| Formula | Symmetry | Theory | Remark | Result |
|---|---|---|---|---|
| MnAmSe3 | Cmcm | DFT-r2SCAN | - | Mn 3d projected DOS at the Fermi level (states/eV per Mn atom) 0.20; Am 6d projected DOS at the Fermi level (states/eV per Am atom) 0.20; Am 5f projected DOS at the Fermi level (states/eV per Am atom) 1.98; Se 4p projected DOS at the Fermi level (states/eV per Se atom) 0.39 |
| triclinic C16H24Br2O8 | P-1, No. 2 | r2SCAN+rVV10 | - | ΔE(VB1–VB2) 0.87 eV |
| trigonal CsCu2NiCl8 | P-3, No. 147 | r2SCAN+U+rVV10 | - | heat of formation -0.93 eV per atom |
| rhombohedral Na3TaSe3S | R3m, No. 160 | DFT-HSE06 | - | calculated band gap Eg 3.70 eV |
| Tl2BaTe2 | R-3m | DFT-HSE06 | - | calculated lowest direct bandgap 2.22 eV; calculated electronic band gap Eg with SOC included 1.56 eV; calculated minimum vertical band gap in the presence of SOC 1.56 eV |
| monoclinic YZnGa3 | C2, No. 5 | DFT-r2SCAN | - | real part of the relative permittivity at 633 nm -2.2; imaginary part of the dielectric function at 633 nm 29 |
| monoclinic Nb2VW8 | C2/m, No. 12 | DFT-r2SCAN | - | electronic density of states at the Fermi level N(EF) 0.39 per eV per atom |
| monoclinic KZn2Cl5 | P2_1/m, No. 11 | r2SCAN with spin–orbit coupling | - | SOC-induced valence-band spin splitting 0.00 meV; linear spin-splitting coefficient for holes 0.00 eV Å; magnitude of the conduction-band spin splitting 0.00 meV; spin-splitting coefficient αCB 0.00 eV Å |
| Cs2Ce2Se5 | Cmce | r2SCAN+rVV10 | - | electric field gradient (EFG) Vzz at cesium nuclei -8.94 ×10²¹ V/m²; EFG asymmetry parameter η at the Cs site 0.48; abs(CQ) for Cs 0.741 MHz; highest NQR transition frequency for Cs 0.155 MHz |
| CaRuCu | Imma | DFT-r2SCAN | - | mean Ca Bader volume 12.9 Å3; mean Ru Bader volume 21.8 Å3; mean Cu Bader volume 16.6 Å3 |
| orthorhombic MoCrNiRh | Pmmm, No. 47 | DFT-r2SCAN | - | abs(CQ) for Cr 4.91 MHz; highest NQR transition frequency for Cr 2.58 MHz; electric field gradient (EFG) Vzz at nickel nuclei 0.65 ×10²¹ V/m²; EFG asymmetry parameter η at the Ni site 0.59; abs(CQ) for Ni 2.53 MHz; highest NQR transition frequency for Ni 1.34 MHz |
| orthorhombic Mg3PdPt2 | Cmmm, No. 65 | DFT-r2SCAN | - | width of the hyperbolic frequency range 0.00 eV; mean imaginary dielectric constant ε₂ due to interband transitions at wavelengths of 800 to 2500 nm 29 |
| hexagonal K2MnF6 | P6_3mc, No. 186 | DFT-HSE06 | - | magnitude of the largest Mn magnetic moment within atomic spheres 2.53 μB |
| cubic La2RuCu | Fm-3m, No. 225 | DFT-r2SCAN | - | mean Bader charge on lanthanum atoms 1.21 e; mean Bader charge on ruthenium atoms -1.58 e; mean Bader charge on copper atoms -0.83 e |
| tetragonal LaPdCuAs2 | I-4m2, No. 119 | DFT-r2SCAN | - | electronic density of states at the Fermi level N(EF) 0.48 per eV per atom |
| monoclinic PmBi2PuO8 | C2/m, No. 12 | r2SCAN shifted to the HSE06 gap | 4f levels left out | calculated absorption edge offset above Eg 0.20 eV; direct optical absorption onset E_onset at 10 μm⁻¹ 2.69 eV; α_direct at λ = 589 nm 0.00 per μm; ideal solar cell efficiency η (thickness L = 0.5 μm, direct absorption) 15.6 % |